| compound | functional | remark | length of the breaking Ti-Br bond in the transition state [angstrom] | bromine-aluminum distance in the activated complex (bond being formed) [angstrom] | absolute value of the transition-state imaginary frequency, frozen slab [cm^-1] | net Bader charge of the adsorbate at the transition state [e] | ΔZPE‡ (forward) [eV] |
|---|---|---|---|---|---|---|---|
| *TiBr₄ + *AlI₂ → *AlBrI₂ + *TiBr₃ on Al-terminated Al₃Ti(110) | rev-vdW-DF2 | further bonds break past the saddle | 3.59 | 2.47 | 19 | -2.02 | -0.01 |